Calculated properties

rSCAN gives BaCa$_3$Zr$_4$O$_{12}$ [P$\bar{4}$2m] (remark: doubtful: it includes the strain energy of another functional's geometry) an enthalpy of mixing ΔH$_{mix}$ from the I4/mcm end members BaZrO$_3$ and CaZrO$_3$ of 16.11 meV atom⁻¹.

r2SCAN predicts that Ba3CaZr4O12 [P-42m] (remark: doubtful: the cell and its end members may not have kept one structure) has an enthalpy of mixing ΔH$_{mix}$ from the I4/mcm end members BaZrO$_3$ and CaZrO$_3$ of 20.61 meV atom⁻¹.